Q: What does r²SCAN give for H at an interstitial site in a-Ga₂O₃ (total charge -1, r(H–Ga)₁ = 1.66 Å, r(H–Ga)₂ = 1.89 Å, r(H···O) = 2.37 Å to the nearest O) (remark: a learned potential made the glass; this method's wavenumbers just missed their lab check)?
A: The harmonic ν_max of H is 1602 cm^-1 and the Bader charge of the hydrogen atom is -0.47 e.

Q: What does r²SCAN give for H_O (one H on an O site) in amorphous In-Sn-Zn oxide with In:Sn:Zn = 3:1:2 (q = -1, d(H–Zn) = 1.73, 1.75, 1.92 Å, shortest d(H–O) = 2.80 Å) (remark: a learned potential made the glass; this method's wavenumbers just missed their lab check)?
A: The harmonic ν_max of H is 1419 cm^-1 and the Bader charge of the hydrogen atom is -0.48 e.

Task: estimate the r²SCAN result for interstitial H in amorphous In-Ga-Zn oxide (In:Ga:Zn = 1:3:2) (charge -1, with H bonded to Zn at 1.69 Å, Zn at 2.06 Å, and 2.79 Å from the nearest O) (remark: a learned potential made the glass; this method's wavenumbers just missed their lab check).
Answer: harmonic ν_max of H 1294 cm^-1 and Bader charge of the hydrogen atom -0.49 e

Task: estimate the r²SCAN result for interstitial H in amorphous In-W-O with an In/W atomic ratio of 5/1 (total charge -1, r(H–In)₁ = 1.83 Å, r(H–In)₂ = 2.26 Å, r(H···O) = 2.69 Å to the nearest O) (remark: a learned potential made the glass; this method's wavenumbers just missed their lab check).
Answer: harmonic ν_max of H 1406 cm^-1 and Bader charge of the hydrogen atom -0.44 e

Task: estimate the r²SCAN result for H interstitial defect in amorphous InGaZnO₄, cooling rate = 3 K/ps (charge -1, with H bonded to Zn at 1.60 Å, Ga at 1.97 Å, Zn at 2.24 Å, and 2.25 Å from the nearest O) (remark: a learned potential made the glass; this method's wavenumbers just missed their lab check).
Answer: harmonic ν_max of H 1767 cm^-1 and Bader charge of the hydrogen atom -0.47 e

Task: estimate the r²SCAN result for interstitial H in amorphous In-Zn oxide (In:Zn = 2:1) (charge -1, with H bonded to In at 1.91 Å, In at 2.02 Å, and 2.71 Å from the nearest O) (remark: a learned potential made the glass; this method's wavenumbers just missed their lab check).
Answer: harmonic ν_max of H 1392 cm^-1 and Bader charge of the hydrogen atom -0.49 e

Task: estimate the r²SCAN result for interstitial H in amorphous In-Ga-O with an In/Ga atomic ratio of 3/1 (total charge -1, r(H–In)₁ = 1.89 Å, r(H–In)₂ = 2.04 Å, r(H···O) = 2.52 Å to the nearest O) (remark: a learned potential made the glass; this method's wavenumbers just missed their lab check).
Answer: harmonic ν_max of H 1410 cm^-1 and Bader charge of the hydrogen atom -0.46 e

Task: estimate the r²SCAN result for an O vacancy holding one H in amorphous In-Ga-Zn oxide (In:Ga:Zn = 3:1:1) (charge +1, with H bonded to In at 1.92 Å, In at 2.01 Å, and 2.64 Å from the nearest O) (remark: a learned potential made the glass; this method's wavenumbers just missed their lab check).
Answer: harmonic ν_max of H 1269 cm^-1 and Bader charge of the hydrogen atom -0.49 e